Simulation summary

Compound & Case & Functional & Remark & Ga-F distance at the transition state (a bond that the reaction forms) [Å] & Fluorine–hydrogen separation in the transition state for the bond that breaks [Å] & Lower bound on the imaginary frequency of the transition state [cm^-1] \\
\hline
F/H-terminated GaN(10$\bar{1}$0) (one F per surface Ga, one H per surface N) & etch step *GaF + HF(g) → *GaF-F + H (on 1 N) (HF splitting its H-F bond), A$_{cell}$ = 0.99 nm² & r²SCAN+rVV10 & the saddle covers only a later part of the step & 1.96 & 1.11 & 661 \\